* K2Hg3Ge2S8 (space group C2): r²SCAN+rVV10 magnetization M 0.00 Bohr magnetons per atom